Computed values

compound, symmetry, functional, result
La2PdAu3, Pmm2, DFT (r2SCAN), g(EF) 0.63 per eV per atom
Ba₂MnZrO₆, "Fm3̄m, no. 225", hybrid DFT (HSE06), calculated smallest direct gap 3.48 eV